Compound, System, Method, Remark, Result
amorphous InGaZnO4 (a-InGaZnO4), "O atom (of a hydroxyl; neighbours Ga at 1.86 Å (which has 5 O), In at 2.17 Å (6 O); H at 1.035 Å; 1.03 Å from the defect) at interstitial H (charge +1; as a hydroxyl; nearest metals Ga at 2.3 Å, Zn at 2.6 Å, In at 2.8 Å, In at 2.9 Å and In at 3.0 Å), convolved with a 1 eV broadening function, energies calibrated on the observed peak of ZnO", r2SCAN with half a core hole, such values missed their lab check; a learned potential made the glass; includes a lasting rearrangement of the glass, O K-edge absorption onset at a cross section of 0.25 Mb 533.15 eV; O K-edge XAS centroid (528–548 eV) 540.30 eV; O K-edge XAS peak position (1st of 2 peaks) 538.8 eV; O K-edge photoabsorption peak location (no. 2 of 2) 541.5 eV
α-quartz silica, "As at the Si position next to H in an interstitial position, net spin moment: 0 μB for charge +2, 1 μB for charge +1", HISS, it has rearranged away from the named sites; one charge is never the lowest (negative U); the pair isn't bound at some charges, "generalised configuration coordinate offset ΔQ between the +2 and +1 charge states 5.60 amu^½ Å; largest atom displacement on changing charge state, +2/+1 0.80 Å"